Calculated properties

With r²SCAN, we obtain for CuAu-ordered GaAs₀.₅P₀.₅ a temperature coefficient of the conduction band edge at 300 K (fixed lattice) of -0.23 meV/K, a conduction band edge shift due to zero-point motion in a fixed cell of -33 meV and a CBM renormalization at 300 K without thermal expansion of -83 meV.